With DFT (r2SCAN), we obtain for Ti<sub>6</sub>CO<sub>2</sub> (P-31m) a bulk modulus of 196 GPa.

Calculations on Fe<sub>2</sub>Pd<sub>3</sub>Pt<sub>2</sub>Ni (Amm2) (under uniaxial strain of -3% in the [010] direction) with DFT (PBEsol) yield a longest distance from Fe to its first shell of neighbours of 2.722 Å and a mean transverse strain of 0.960 %.